MnRh5Cu2 (I4/mmm), biaxially strained by +1.6% in the (100) plane by PET-OMat-S (machine-learned potential) -> strain energy per atom 5.119 meV atom⁻¹, average in-plane normal stress (+ tensile, − compressive) 3.712 GPa
InAuAs2 (C2/m), biaxially strained by +0.8% in the (001) plane by DFT (PBEsol) -> mean atomic volume 21.7 A^3/atom
UAu2Sn (R-3m) by v2-sregTM -> density of electronic states g(E) within roughly 0.4 eV on either side of the Fermi level 1.102 states/eV per atom, maximum spin magnetic moment on a single atom 2.420 Bohr magnetons
Sc3InGa2Al4As10 (C2) by PET-MAD-S 1.6 (machine-learned potential) -> enthalpy of formation -0.67 eV atom⁻¹
Gd2S3-type scandium sesquioxide (Pnma) by r2SCAN meta-GGA -> total-energy difference E − E_Pbca 94.72 meV atom⁻¹
ordered Hg0.375Zn0.625S0.75Te0.25 (P3m1), [0001] axis strained uniaxially by -0.5% by DFT (PBEsol) -> mean atomic volume 23.5 A^3/atom
CoPt3Al12 (P4/mmm), -0.75% biaxial strain in the (001) plane by DFT (PBEsol) -> density of electronic states g(E) within roughly 0.4 eV on either side of the Fermi level 0.403 states/eV per atom, strain energy per atom 1.537 meV atom⁻¹, average in-plane normal stress (+ tensile, − compressive) -2.232 GPa
Rb2Cd2SbBi (P4mm) by r2SCAN meta-GGA -> enthalpy of formation -0.47 eV atom⁻¹